Compound, Case, Theory, Remark, "Energy of the reversed state relative to the start, with the dopants left in place [meV per formula unit]", Spontaneous polarization (half the charge switched along c) [μC/cm²]
La-substituted polar orthorhombic Hf₀.₅Zr₀.₅O₂ with La on 6.25% of cation sites and 1.56% of the O sites vacant to compensate it, "(111) film, -2% biaxial strain, Hf₁₅Zr₁₅La₂O₆₃ SQS cell, homogeneous polarization switching with polar and spacer layers interchanged", DFT (r2SCAN), not checked against measurements, 33.4, 48.6
Al-substituted polar orthorhombic HfO₂ with Al on 6.25% of cation sites and 1.56% of the O sites vacant to compensate it, "(001) thin film, in-plane biaxial strain -3%, one Hf₃₀Al₂O₆₃ quasirandom supercell, homogeneous ferroelectric switching along the Pbcm path in which O²⁻ penetrates the cation planes", DFT-PBEsol, not checked against measurements, 15.9, 66.5
"cerium-doped HfO₂ in the polar Pca2_1 phase, Ce on 3.12% of cation sites", "stress-free, one SQS (Hf₃₁CeO₆₄), homogeneous switching, polar layers become spacers and spacers become polar", DFT (r2SCAN), not checked against measurements, 0.0, 50.9
polar orthorhombic (Pca21) HfO2 with Ba on 9.38% of the cation sites and compensating vacancies on 4.69% of the O sites, "stress-free, one quasi-random Hf29Ba3O61 cell, uniform polarization reversal with the polar and spacer layers swapping roles", DFT-PBEsol, not checked against measurements; a more distorted form of the stress-free polar phase is lower; includes an atom's hop to another site, 8.1, 41.4
"titanium-doped ZrO₂ in the polar Pca2_1 phase, Ti on 6.25% of cation sites", "(001) film, +2% biaxial strain, Zr₃₀Ti₂O₆₄ SQS cell, homogeneous polarization switching with polar and spacer layers interchanged", DFT (LDA), not checked against measurements, 0.0, 47.4
polar orthorhombic (Pca21) Hf0.5Zr0.5O2 with Ce on 6.25% of the cation sites, "(111) film at +2% biaxial strain, one quasi-random Hf15Zr15Ce2O64 cell, uniform polarization reversal with the polar and spacer layers swapping roles", DFT-PBEsol, not checked against measurements, 0.3, 46.9
"titanium-doped Hf₀.₅Zr₀.₅O₂ in the polar Pca2_1 phase, Ti on 6.25% of cation sites", "(111) film, +1% biaxial strain, Hf₁₅Zr₁₅Ti₂O₆₄ SQS cell, homogeneous polarization switching with polar and spacer layers interchanged", DFT (r2SCAN), not checked against measurements, 0.0, 45.9
Yb-substituted polar orthorhombic HfO₂ with Yb on 6.25% of cation sites and 1.56% of the O sites vacant to compensate it, "stress-free, one SQS (Hf₃₀Yb₂O₆₃), homogeneous switching, polar layers become spacers and spacers become polar", DFT (r2SCAN), not checked against measurements, 13.8, 47.8